First-principles data

At the r²SCAN ΔSCF on r²SCAN+rVV10 geometries level, a surface O atom (bonded to Si, and to Si of the adsorbate; level with the adsorbate-free surface's top heavy atom) beside the adsorbed product of the step O-SiMe2(NMe2)* + H → O-SiMe(NMe2)(CH2)* + H2 (earlier: SiMe2(NMe2)2 binds at O-H and loses NMe2 as HNMe2) on α-cristobalite SiO$_2$(101) surface with 4.9 single silanol groups per nm² (surface coverage 0.61 nm⁻²) (remark: its lab check passed, but had no case like this; the product may have lower forms) shows a core-level O 1s binding energy (from the vacuum level of the adsorbate-free surface, calibrated to one measured line) of 537.72 eV, a core-level O 1s binding-energy shift (relative to the substrate's own line) of -0.25 eV, an initial-state part of the O 1s shift (relative to the substrate's own line) of -0.19 eV and a final-state (screening) part of the O 1s shift (relative to the substrate's own line) of -0.06 eV.